According to r²SCAN, manganese diffusing along a symmetric Σ3 (111)[11̄0] tilt boundary in FCC copper (remark: this method missed its lab check) has a ΔE_seg (reference: most stable solute site in bulk Cu, negative = segregation favored) of 0.02 eV.